Simulation summary

When a substitutional Mn impurity at the Y site in monoclinic Y₂C₃N₆ in C2/m (Mn doping level: 25%) is calculated with mBJ, the net spin magnetic moment per cell is 4 μB and the largest local spin magnetic moment μ_spin is 3.716 μB.